C (Fd-3m), interstitial iron, +1 charge state with 1 unpaired e⁻ by HSE (remark: from a small supercell, whose images affect the defect strongly) => Fe–C distance (5th to 7th nearest C atoms) 1.85 Å, Fe–C stretching force constant for the 5th to 7th nearest C atoms 17.3 eV/Å², Fe–C distance (8th nearest C atom) 1.93 Å, bond-stretching force constant k between Fe and its 8th closest C atom 15.5 eV/Å², Fe–C distance (9th to 10th nearest C atoms) 1.99 Å, Fe–C stretching force constant for the 9th to 10th nearest C atoms 10.6 eV/Å²